Simulation summary

gaseous Zn(NHMe), name: (methylamido)zinc | binary-encounter-Bethe (BEB) theory on G0W0 levels//ωB97X-D3(BJ) (remark: not checked against measurements) | total cross section for ionization by electron impact at 50 eV 8.63 Å² | total cross section for ionization by electron impact at 70 eV 9.16 Å² | total cross section for ionization by electron impact at 100 eV 9.06 Å² | total cross section for ionization by electron impact at 200 eV 7.62 Å² | total cross section for ionization by electron impact at 500 eV 4.87 Å² | total cross section for ionization by electron impact at 1000 eV 3.10 Å²
gaseous W(CO)4(NCMe), name: (acetonitrile)tetracarbonyltungsten | binary-encounter-Bethe (BEB) theory on G0W0 levels//ωB97X-D3(BJ) (remark: not checked against measurements) | total cross section for ionization by electron impact at 50 eV 22.5 Å² | total cross section for ionization by electron impact at 70 eV 24.4 Å² | total cross section for ionization by electron impact at 100 eV 24.3 Å² | total cross section for ionization by electron impact at 200 eV 20.1 Å² | total cross section for ionization by electron impact at 500 eV 12.2 Å² | total cross section for ionization by electron impact at 1000 eV 7.49 Å²
gaseous Ca(allyl), name: (allyl)calcium | binary-encounter-Bethe (BEB) theory on G0W0 levels//ωB97X-D3(BJ) (remark: not checked against measurements) | total cross section for ionization by electron impact at 50 eV 13.4 Å² | total cross section for ionization by electron impact at 70 eV 13.1 Å² | total cross section for ionization by electron impact at 100 eV 12.0 Å² | total cross section for ionization by electron impact at 200 eV 8.86 Å² | total cross section for ionization by electron impact at 500 eV 4.94 Å² | total cross section for ionization by electron impact at 1000 eV 2.93 Å²
gaseous Fe(CO)4(OH2), name: aquatetracarbonyliron | binary-encounter-Bethe (BEB) theory on G0W0 levels//ωB97X-D3(BJ) (remark: not checked against measurements) | total cross section for ionization by electron impact at 50 eV 16.4 Å² | total cross section for ionization by electron impact at 70 eV 18.4 Å² | total cross section for ionization by electron impact at 100 eV 19.0 Å² | total cross section for ionization by electron impact at 200 eV 16.7 Å² | total cross section for ionization by electron impact at 500 eV 10.7 Å² | total cross section for ionization by electron impact at 1000 eV 6.72 Å²
gaseous Mo(EtCp), name: (ethylcyclopentadienyl)molybdenum | binary-encounter-Bethe (BEB) theory on G0W0 levels//ωB97X-D3(BJ) (remark: not checked against measurements) | total cross section for ionization by electron impact at 50 eV 25.4 Å² | total cross section for ionization by electron impact at 70 eV 26.1 Å² | total cross section for ionization by electron impact at 100 eV 24.9 Å² | total cross section for ionization by electron impact at 200 eV 19.3 Å² | total cross section for ionization by electron impact at 500 eV 11.2 Å² | total cross section for ionization by electron impact at 1000 eV 6.72 Å²
gaseous RhCp(C4H6), name: (butadiene)(cyclopentadienyl)rhodium | binary-encounter-Bethe (BEB) theory on G0W0 levels//ωB97X-D3(BJ) (remark: not checked against measurements) | total cross section for ionization by electron impact at 50 eV 29.3 Å² | total cross section for ionization by electron impact at 70 eV 30.6 Å² | total cross section for ionization by electron impact at 100 eV 29.5 Å² | total cross section for ionization by electron impact at 200 eV 23.3 Å² | total cross section for ionization by electron impact at 500 eV 13.7 Å² | total cross section for ionization by electron impact at 1000 eV 8.28 Å²
gaseous In(OH2), name: aquaindium | binary-encounter-Bethe (BEB) theory on G0W0 levels//ωB97X-D3(BJ) (remark: not checked against measurements) | total cross section for ionization by electron impact at 50 eV 8.46 Å² | total cross section for ionization by electron impact at 70 eV 8.47 Å² | total cross section for ionization by electron impact at 100 eV 8.03 Å² | total cross section for ionization by electron impact at 200 eV 6.39 Å² | total cross section for ionization by electron impact at 500 eV 3.89 Å² | total cross section for ionization by electron impact at 1000 eV 2.41 Å²
gaseous GeMe3(NEt2), name: (diethylamino)trimethylgermane | binary-encounter-Bethe (BEB) theory on G0W0 levels//ωB97X-D3(BJ) (remark: not checked against measurements) | total cross section for ionization by electron impact at 50 eV 26.9 Å² | total cross section for ionization by electron impact at 70 eV 28.1 Å² | total cross section for ionization by electron impact at 100 eV 27.0 Å² | total cross section for ionization by electron impact at 200 eV 21.0 Å² | total cross section for ionization by electron impact at 500 eV 12.1 Å² | total cross section for ionization by electron impact at 1000 eV 7.31 Å²
gaseous Ti(NEt2)2, name: bis(diethylamido)titanium | binary-encounter-Bethe (BEB) theory on G0W0 levels//ωB97X-D3(BJ) (remark: not checked against measurements) | total cross section for ionization by electron impact at 50 eV 33.2 Å² | total cross section for ionization by electron impact at 70 eV 34.8 Å² | total cross section for ionization by electron impact at 100 eV 33.6 Å² | total cross section for ionization by electron impact at 200 eV 26.5 Å² | total cross section for ionization by electron impact at 500 eV 15.5 Å² | total cross section for ionization by electron impact at 1000 eV 9.38 Å²
gaseous MoCp(OMe)2, name: (cyclopentadienyl)dimethoxomolybdenum | binary-encounter-Bethe (BEB) theory on G0W0 levels//ωB97X-D3(BJ) (remark: not checked against measurements) | total cross section for ionization by electron impact at 50 eV 27.5 Å² | total cross section for ionization by electron impact at 70 eV 28.9 Å² | total cross section for ionization by electron impact at 100 eV 28.2 Å² | total cross section for ionization by electron impact at 200 eV 22.5 Å² | total cross section for ionization by electron impact at 500 eV 13.3 Å² | total cross section for ionization by electron impact at 1000 eV 8.06 Å²
gaseous Ru(NH2), name: amidoruthenium | binary-encounter-Bethe (BEB) theory on G0W0 levels//ωB97X-D3(BJ) (remark: not checked against measurements) | total cross section for ionization by electron impact at 50 eV 11.3 Å² | total cross section for ionization by electron impact at 70 eV 11.6 Å² | total cross section for ionization by electron impact at 100 eV 11.1 Å² | total cross section for ionization by electron impact at 200 eV 8.80 Å² | total cross section for ionization by electron impact at 500 eV 5.19 Å² | total cross section for ionization by electron impact at 1000 eV 3.15 Å²
gaseous Hf(NEt2)2, name: bis(diethylamido)hafnium | binary-encounter-Bethe (BEB) theory on G0W0 levels//ωB97X-D3(BJ) (remark: not checked against measurements) | total cross section for ionization by electron impact at 50 eV 34.5 Å² | total cross section for ionization by electron impact at 70 eV 35.7 Å² | total cross section for ionization by electron impact at 100 eV 34.2 Å² | total cross section for ionization by electron impact at 200 eV 26.6 Å² | total cross section for ionization by electron impact at 500 eV 15.4 Å² | total cross section for ionization by electron impact at 1000 eV 9.25 Å²